Calculated properties

RuTi [Pm3̄m], cleavage fracture on (111) planes
functional: DFT (r2SCAN)
remark: this method missed its lab check; r2SCAN probably overstates the clean faces' magnetism; leaves out plastic flow and lattice trapping
Griffith fracture toughness K_Ic: 1.41 MPa m^0.5

Ag₃Sn [Pmmn], cleavage fracture on (001) planes, D0a structure, axes b < c < a
functional: DFT (r2SCAN)
remark: this method missed its lab check; leaves out plastic flow and lattice trapping
Griffith fracture toughness K_Ic (min. over crack front orientations): 0.327 MPa m^0.5
Griffith fracture toughness K_Ic (max. over crack front orientations): 0.343 MPa m^0.5